First-principles data

Compound & Symmetry & System & Functional & Result \\
\hline
orthorhombic O9 Pb3 Ti2 Zr1 & Pmm2, no. 25 & ε_biax = -1% in the (001) plane & GGA-PBEsol & distance from Ti to its farthest first-shell neighbor 2.001 Å; strain along the (001) plane normal 2.250 % \\
monoclinic C4 Hf2 Mo1 Ti1 & C2/m, no. 12 & uniaxial [010] strain of -1.5% & r²SCAN & distance from Ti to its farthest first-shell neighbor 2.214 Å; average transverse strain 0.320 % \\